| Formula | Symmetry | Functional | Remark | Result |
|---|---|---|---|---|
| LuAu2In2 | I4/mmm | r²SCAN | - | E_form -0.5 eV per atom |
| TiVW2 | F-43m | HSEsol | without LO-TO splitting | ω_max(Γ) 287 1/cm |
| CaHfNi2 | P4/mmm | WC | - | cell volume per atom 18 Å^3/atom |
| CsRbK2CuAs2 | R3m | TPSS | - | electronic DOS in a window of about ±0.2 eV centered on the Fermi energy 0.545 states/eV per atom; spin polarization near EF -65.28 %; maximum atom-resolved spin moment 0.176 Bohr magnetons |